First-principles data

orthorhombic perovskite cupric selenite by r²SCAN → effective mass of electrons 1.80 m0
SrPt4B4 [I4/m] by r²SCAN → elastic constant C11 269 GPa, elastic constant C12 159 GPa, elastic constant C13 143 GPa, elastic constant C33 219 GPa, elastic constant C44 21.2 GPa, elastic constant C66 48.9 GPa
TiPd3Be2 [P4/mmm] by r²SCAN → color coordinate L* 78, CIE 1976 a* coordinate 4, CIELAB yellow-blue coordinate b* 3, C* 5
L21 Ni2MnSi by r2SCAN + SOC → spin magnetisation 1.11 T
BaAgAu2Ga [I-4m2] by r²SCAN → E_f -0.49 eV atom⁻¹
Cs4(O2)F3 [C2/c] by r2SCAN+rVV10 → electron effective mass m_n* (density of states) 10 m0, N_C (300 K) 8.2e+20 per cm³, energy difference from the first conduction band to the next with the same spin 0.00 eV, exchange splitting between the conduction band minima of the two spin channels 2.72 eV, hole mass 23 m0, m_h* (DOS) 12 m0
Y2Mn5B4 [Fmmm] by r²SCAN → interband contribution to ε_2 at 0.5 eV 33, interband contribution to ε_2 at 0.75 eV 30, interband contribution to ε_2 at 1 eV 29, interband contribution to ε_2 at 1.25 eV 25, interband contribution to ε_2 at 1.5 eV 20, interband contribution to ε_2 at 2 eV 17
Sr3Pt2Zn9 [Immm] by r²SCAN → density of electronic states at ε_F 0.39 per eV per atom